Computed values

1. CCHCHCO* + O* → CCCHCO* + OH* step on the (110) surface of W: RPBE//rev-vdW-DF2 (remark: the barrier may be too low, as DFT didn't follow the whole path) activation barrier with respect to the separately adsorbed reactants 2.27 eV
2. reaction Mo(CH2CHCH2)Cp(CO)2* + H* → MoCp(CO)2* + CH3CHCH2* on Mo(110): optB88-vdW//rev-vdW-DF2 (remark: the same calculation in rev-vdW-DF2 missed its lab check; only an estimate, as no saddle converged) activation barrier with respect to the separately adsorbed reactants 1.60 eV
3. the reaction AlH(CH3)2Cl* + CoCl* → Al(CH3)2Cl* + CoHCl* on Al/Co-terminated CoAl(110): RPBE//rev-vdW-DF2 (remark: the program warned about an electronic state; the path may rise further; only an estimate, as no saddle converged) activation barrier with respect to the separately adsorbed reactants 1.18 eV
4. CH2CH* + O* → CH2C* + OH* step on the (10-11) surface of Ru: optB88-vdW//rev-vdW-DF2 (remark: the same calculation in rev-vdW-DF2 missed its lab check) activation barrier with respect to the separately adsorbed reactants 1.13 eV
5. adsorbed NH3 + adsorbed F → adsorbed NH2 + adsorbed HF on Al-terminated RuAl(100): rev-vdW-DF2 (remark: this method missed its lab check; a lower minimum lies just before the saddle) activation barrier with respect to the separately adsorbed reactants 1.73 eV
6. surface reaction Si3H8* + F* → SiH3SiH2SiH2* + HF* on the Si-terminated (112) surface of tetragonal MoSi2: RPBE//rev-vdW-DF2 activation barrier with respect to the separately adsorbed reactants 2.16 eV
7. the reaction CH3CH* + O* → CH2CH* + OH* on Rh(111): optB88-vdW//rev-vdW-DF2 (remark: the same calculation in rev-vdW-DF2 missed its lab check) activation barrier with respect to the separately adsorbed reactants 1.39 eV
8. the reaction AlH(CH3)2F* + TiF3* → Ti(CH3)F3* + AlH(CH3)F* on Al-terminated γ-TiAl(110): rev-vdW-DF2 (remark: this method missed its lab check; the barrier may be too low, as DFT didn't follow the whole path) activation barrier with respect to the separately adsorbed reactants 0.36 eV
9. elementary step TiNI3* + H* → TiNI2* + HI* on N/Ti-terminated TiN(100): rev-vdW-DF2 (remark: this method missed its lab check) activation barrier with respect to the separately adsorbed reactants 1.43 eV
10. the reaction H2* + I* → HI* + H* on Si-terminated TiSi(210) (axes b < c < a): RPBE//rev-vdW-DF2 activation barrier with respect to the separately adsorbed reactants 1.36 eV
11. the reaction CuCl* + B* → Cu* + BCl* on Cu(111): optB88-vdW//rev-vdW-DF2 (remark: the same calculation in rev-vdW-DF2 missed its lab check; the saddle is only one stage's, and another may be higher; a lower minimum lies just before the saddle; DFT didn't follow the whole path; the top lies below the separated reactants or products) activation barrier with respect to the separately adsorbed reactants -0.22 eV
12. CH3C(O)CHCCHCH* + O* → CH3C(O)CHCCHC* + OH* step on the (111) surface of Ir: optB88-vdW//rev-vdW-DF2 (remark: the same calculation in rev-vdW-DF2 missed its lab check) activation barrier with respect to the separately adsorbed reactants 1.34 eV
13. CH3N(C)CHCN(CH)CH3* + O* → CH3N(C)CHCN(C)CH3* + OH* step on the (0001) surface of Co: optB88-vdW//rev-vdW-DF2 (remark: the same calculation in rev-vdW-DF2 missed its lab check) activation barrier with respect to the separately adsorbed reactants 1.09 eV
14. NH3_ads + O_ads → NH2_ads + OH_ads over IrSi(011) with Si termination (cell axes b < a < c): r2SCAN+rVV10//rev-vdW-DF2 (remark: the same calculation in rev-vdW-DF2 missed its lab check; a lower minimum lies just before the saddle; the saddle is mainly another motion than the bond's breaking; the top lies below the separated reactants or products) activation barrier with respect to the separately adsorbed reactants -0.40 eV
15. TaCl5* + SiI3* → TaCl4* + SiClI3* step on the (10-12) surface of TaSi2 with Si termination: RPBE//rev-vdW-DF2 (remark: further bonds break past the saddle) activation barrier with respect to the separately adsorbed reactants 1.22 eV
16. Cl transfer from ScCp2Cl* to AlCl3* to form ScCp2* and AlCl4* on Al/Sc-terminated Al3Sc(111): optB88-vdW//rev-vdW-DF2 (remark: the same calculation in rev-vdW-DF2 missed its lab check; further bonds break past the saddle; the top lies below the separated reactants or products) activation barrier with respect to the separately adsorbed reactants 0.46 eV